DFT results

[r2SCAN+rVV10] NaCr₂Te₄ [R-3m]: mean atomic volume = 25.9 Å³ per atom
[DFT (r2SCAN)] Ce₆UO₁₂ [R-3]: modulus of rigidity (G) = 59 GPa, modulus of elasticity = 156 GPa
[DFT (r2SCAN)] Nb3MnSb2 [P21/m] (remark: the magnetic order is undecided): maximum magnetic moment on an individual atom = 3.90 μ_B, magnetization = 0.00 T, spin polarization ratio at the Fermi energy (absolute value) = 0.00 %, min(E_non-FM) − EFM = -3 meV per magnetic atom
[DFT (r2SCAN)] AuAl(101) [P2₁/c]: workfunction = 4.51 eV
[DFT (r2SCAN)] MgWRuOs [F-43m]: calculated density = 14.17 g/cm^3, cohesive energy = 6.14 eV atom⁻¹, Fermi-level density of states = 0.121 per eV per atom
[DFT (r2SCAN)] TiIr₂(311) [Cmmm], slab: large: r²SCAN ΔE_ads(F) = -1.90 eV
[r2SCAN+rVV10] ScHf2S6 [P-3m1]: bulk modulus K = 38 GPa
[DFT (r2SCAN)] cobalt monoboride (CoB) [Pnma], (211) surface plane, spin polarisation off: workfunction = 5.09 eV